{"formula": "gadolinium aluminum garnet", "sg": "P-3m1, trigonal", "xc": "r²SCAN", "largest atomic moment [μB]": 6.83, "magnetisation [T]": 0.00, "lead of parallel spins over the best other order [meV per magnetic atom]": -6}
{"formula": "TiTaF7", "sg": "Cm, monoclinic", "xc": "r²SCAN+U+rVV10", "largest atomic moment [μB]": 1.25, "magnetisation [T]": 0.00}